Computed values

[r²SCAN] SiC (F-43m), slip by 1/2[1-10] on (111), in the shuffle set, with 10×10²⁰ free electrons per cm³: slip vector length = 3.080 Å
[a collision-limit estimate on ωB97M(2)//PBE0-D3(BJ)] gas-phase reaction Ti(C5Me5)I3 → Ti(C5Me5)I2 + I (remark: not checked against measurements; the functionals disagree widely): log10 of an upper bound on the high-pressure rate constant in s⁻¹ (200 °C) = -10.2, log10 of an upper bound on the high-pressure rate constant in s⁻¹ (300 °C) = -5.3, log10 of an upper bound on the high-pressure rate constant in s⁻¹ (400 °C) = -2.0